formula  system  functional  remark  Hf Bader charge (ground state) [e]  Bader charge of Hf with the core hole (hole charge included) [e]
pristine (001) facet of m-HfO₂  surface Hf atom (bonded to 5 O, and to F and C of the adsorbate; 1.4 Å below the adsorbate-free surface's top heavy atom) beside reacted hexafluorobutadiene (split into C4F4 (on Hf and O) and 2 × F (on Hf)), coverage 0.95 per nm²  r²SCAN on r²SCAN+rVV10 geometries  the surface is metastable, as it has a lower form; other products may be lower  2.60  2.73